First-principles data

r²SCAN predicts that Am(IO3)3 (#14) has an average partial charge on americium by Bader partitioning of 2.29 e, an average partial charge on iodine by Bader partitioning of 2.69 e and an average partial charge on oxygen by Bader partitioning of -1.15 e.

r²SCAN gives Cu2GaSeS2 (Cc) an average partial charge on copper by Bader partitioning of 0.58 e, an average partial charge on gallium by Bader partitioning of 1.17 e, an average partial charge on selenium by Bader partitioning of -0.71 e and an average partial charge on sulfur by Bader partitioning of -0.82 e.

r2SCAN+U gives YUSi2O8 (#119) a net magnetic moment μ of 0.00 Bohr magnetons per atom.

r²SCAN gives Ba3GaAlSn2 (#44) a computed band gap of 0.00 eV.

r²SCAN gives PdAu2Zn (#139) an unscreened Drude ħω_p of 7.01 eV, a minimum unscreened plasma energy over polarizations of 6.44 eV, a −Re(ε)/Im(ε) at a wavelength of 633 nm of 0.64, a solar absorptance at zero transmittance of 31 %, a luminous transmittance T_lum for a 10 nm thin film of 31 % and a spectral extent of optical hyperbolicity of 0.00 eV.

r²SCAN predicts that Hf2NiIr3Si4 (P-4m2) has an imaginary part of the interband dielectric function at 0.5 eV of 57, an imaginary part of the interband dielectric function at 0.75 eV of 41, an imaginary part of the interband dielectric function at 1 eV of 24, an imaginary part of the interband dielectric function at 1.25 eV of 25, an imaginary part of the interband dielectric function at 1.5 eV of 27 and an imaginary part of the interband dielectric function at 2 eV of 17.

r²SCAN gives Ba8SrGa2 (#12) a Ba 5p orbital occupancy per atom of 6.0, an occupied Ba 5p band centre relative to EF of -14.49 eV, a Ga 4s orbital occupancy per atom of 1.7, an occupied Ga 4s band centre relative to EF of -5.34 eV, a Ga 4p orbital occupancy per atom of 3.5 and an occupied Ga 4p band centre relative to EF of -0.72 eV.

r²SCAN gives Mn2RhPt (#123) a 3d-projected local density of states at the Fermi level per eV per manganese atom of 0.49, a 4d-projected local density of states at the Fermi level per eV per rhodium atom of 1.45 and a 5d-projected local density of states at the Fermi level per eV per platinum atom of 0.66.

r²SCAN gives NbV2Pd9 (#123) a normalized volume derivative of the magnetic moment, (V/M)(dM/dV) of 0.88 and a bulk modulus of 187 GPa.

r²SCAN gives Na2TlAlF6 (#146) a V/N of 14.3 Å³/atom.

r²SCAN gives CuSnAs (P3m1) an average Bader volume per Cu atom of 14.9 Å3, an average Bader volume per Sn atom of 24.6 Å3 and an average Bader volume per As atom of 23.5 Å3.

r²SCAN predicts that Ag2FeF6 (P42/mnm) has a mean local plus induced spin moment per Fe atom of 3.98 μ_B.

r²SCAN predicts that Ca6Ag2Sn7 (#12) has an elastic stiffness C44 of 29.3 GPa, an elastic stiffness C55 of 28.2 GPa, an elastic stiffness C66 of 22.0 GPa, an elastic stiffness C15 of 1.8 GPa, an elastic stiffness C25 of -3.0 GPa and an elastic stiffness C35 of 3.0 GPa.

r2SCAN+U predicts that CaFeF6 (P-1) has an elastic stiffness C11 of 31.9 GPa, an elastic stiffness C12 of -0.7 GPa, an elastic stiffness C13 of 15.9 GPa, an elastic stiffness C22 of 39.5 GPa, an elastic stiffness C23 of 20.9 GPa and an elastic stiffness C33 of 54.7 GPa.

r2SCAN+rVV10 gives ZrOSCl6 (#14) an energy above hull (E_hull) of 14 meV/atom, a cohesive energy per atom of 3.71 eV atom⁻¹ and a D_calc of 2.34 g/cm3.

r²SCAN predicts that Y4AgAl12 (#229) (remark: metallic, and in good metals electrons carry most of the heat) has a ratio of bulk to shear moduli (K/G) of 1.44, a longitudinal sound velocity of 6.27 km s⁻¹, a transverse speed of sound of 3.76 km s⁻¹, a Debye-averaged speed of sound of 4.16 km s⁻¹, a characteristic Debye temperature Θ of 463 K and a minimum lattice thermal conductivity κ_min of 1.1 W/m·K.